First-principles data

unmodified copper (100), ordered monolayer of the phosphonic acid C4H11O3P (R-PO(OH)2 → RPO3H* + ½ H2, R = butyl), Γ = 4.51 molecules nm⁻², 2/cell; rev-vdW-DF2 (remark: not checked against measurements); energy of reaction per attached molecule starting from the unfunctionalised substrate and the gas (negative if downhill) -1.98 eV; monolayer formation energy per unit area from the uncoated surface and the gas (negative if favourable) -8.9 eV/nm²; WF of the uncoated surface 4.81 eV